r²SCAN+U predicts that CaEu3V4O12 (No. 6) has a minimum vanadium–oxygen bond distance d_min of 1.87 Å, a minimum calcium–oxygen bond distance d_min of 2.36 Å and a minimum europium–oxygen bond distance d_min of 2.39 Å.
r²SCAN shifted to the HSE06 gap predicts that LuCuOS (No. 129) has a refractive index at 589 nm (E ⊥ c) of 2.70 and a refractive index n_c at 589 nm of 2.56.
r2SCAN gives LiNd2HO3 (Immm) an average net Bader charge per Li atom of 0.87 e, an average net Bader charge per Nd atom of 2.10 e, an average net Bader charge per O atom of -1.46 e and an average net Bader charge per H atom of -0.69 e.
r2SCAN predicts that Sr3MgGa2 (No. 123) has an average Bader volume of Sr of 22.4 Å³, an average Bader volume of Mg of 43.6 Å³ and an average Bader volume of Ga of 39.2 Å³.
r²SCAN+rVV10 gives CsPrCdSe3 (Cmcm) a G-modulus of 15.7 GPa, an elastic modulus (E) of 38.9 GPa, a Poisson's coefficient ν of 0.24, a density of 5.26 g/cm³, a B of 23.4 GPa and a universal elastic anisotropy index of 1.5. Experimentally, it has a density of 5.318 g/cm³ (orthorhombic, 153 K, calculated from X-ray cell).
r2SCAN gives LaAg8Sn3 (No. 156) an imaginary part of the interband dielectric function at 0.5 eV of 125, an imaginary part of the interband dielectric function at 0.75 eV of 68, an imaginary part of the interband dielectric function at 1 eV of 57, an imaginary part of the interband dielectric function at 1.25 eV of 56, an imaginary part of the interband dielectric function at 1.5 eV of 41 and an imaginary part of the interband dielectric function at 2 eV of 21.
r2SCAN gives La3Ge7 (Cmmm) a Drude plasma energy ħΩ_p of 3.76 eV, an rms electron group velocity at E_F of 5.45 ×10⁵ m/s, a ρ_0 × λ of 21.0 ×10⁻¹⁶ Ω m², a min. plasma freq. of 2.29 eV, a largest principal value of ω_p of 4.38 eV and a best-axis ρλ of 15.2 ×10⁻¹⁶ Ω m².
r2SCAN gives Y2Pd4InSn (No. 164) a single-crystal elastic constant C11 of 177 GPa, a single-crystal elastic constant C12 of 96.3 GPa, a single-crystal elastic constant C13 of 79.2 GPa, a single-crystal elastic constant C33 of 152 GPa, a single-crystal elastic constant C44 of 35.4 GPa and a single-crystal elastic constant C14 of -0.4 GPa.
r2SCAN predicts that LaIrGa6 (No. 123) has a per-atom electron population of the occupied La(5d) states of 2.1, a lanthanum 5d band centre (filled states only, Fermi level at zero) of -2.67 eV, a per-atom electron population of the occupied La(4f) states of 0.2, a lanthanum 4f band centre (filled states only, Fermi level at zero) of -1.35 eV, a per-atom electron population of the occupied Ir(5d) states of 8.1 and an iridium 5d band centre (filled states only, Fermi level at zero) of -2.88 eV.
r2SCAN gives CaY2F8 (Cm) an effective mass m_n* for electrons 24° away from [101] of 0.98 m_0, an effective mass m_n* for electrons 3° away from [10−1] of 1.1 m_0 and an electron effective mass m_e* along the b direction of 1.4 m_0.
r²SCAN+rVV10 predicts that C10H20O4 (No. 2) has a hole effective mass at 5° from the b axis of 16 m_0 and a hole mass 5° off the bc-plane normal of 22 m_0.
r2SCAN predicts that Cu2Ag2Au3 (No. 65) has a V_zz at the Cu nucleus of -0.99 ×10²¹ V/m², a quadrupole asymmetry parameter for copper of 0.15, a magnitude of C_Q(Cu) of 5.29 MHz, a Cu NQR frequency ν_NQR (highest line) of 2.66 MHz, a V_zz at the Ag nucleus of -1.86 ×10²¹ V/m² and a quadrupole asymmetry parameter for silver of 0.90.
r²SCAN+U gives Ba5SrLa2Fe4O15 (No. 9) a valence band effective density of states N_v at room temperature of 3.1e+20 cm^-3, an energy separation to the next valence band of the same spin of 0.00 eV and an energy separation between the spin-up and spin-down valence-band maxima of 0.04 eV.
r2SCAN predicts that LiMgInF6 (No. 102) has a formation energy from the elements of -3.24 eV per atom.
r²SCAN+rVV10 gives C14H12N2O6 (No. 14) an energy spacing of the two uppermost valence bands of 0.00 eV.
HSE06 predicts that Cr4GeSe8 (No. 216) has a computed energy band gap of 0.00 eV.
r2SCAN predicts that SrAu11Ge (C2/m) has a ⟨ε_2^inter⟩ (800–2500 nm) of 51.
r2SCAN predicts that La8Cu2In (C2/m) has a V_zz at the Cu nucleus of 3.14 ×10²¹ V/m², a quadrupole asymmetry parameter for copper of 0.85, a magnitude of C_Q(Cu) of 16.7 MHz, a Cu NQR frequency ν_NQR (highest line) of 9.31 MHz, a V_zz at the In nucleus of -5.75 ×10²¹ V/m² and a quadrupole asymmetry parameter for indium of 0.08.
r2SCAN predicts that Nb2Pd8Pt (No. 12) has a ⟨ε_2^inter⟩ (800–2500 nm) of 49.
r²SCAN+rVV10 predicts that Cs2LaTbS4 (No. 10) (remark: 4f levels left out) has a convex hull distance ΔE_hull of 12 meV/atom and a density of 4.70 g/cm³.
r2SCAN predicts that metanatrolite (Na2Al2Si3O10) (No. 5) has an electron DOS effective mass of 0.48 m_0, an effective conduction band density of states (300 K) of 8.2e+18 cm^-3, an energy separation between the two lowest conduction bands of 2.23 eV, a m_h of 34 m_0, a hole density-of-states effective mass of 17 m_0 and a valence band effective density of states N_v at room temperature of 1.8e+21 cm^-3.
r2SCAN gives Ti4AuZn (No. 123) a G-modulus of 62.0 GPa, an elastic modulus (E) of 161 GPa, a Poisson's coefficient ν of 0.30, a density of 7.61 g/cm³, a B of 134 GPa and a universal elastic anisotropy index of 2.8.
r²SCAN+U+rVV10 predicts that MoBr3 (No. 193) has a site-averaged Mo spin moment (incl. induced contributions) of 3 μ_B.
r2SCAN gives Nb2SiC (P63/mmc) a (ρλ)_max (worst transport axis) of 20.1 ×10⁻¹⁶ Ω m².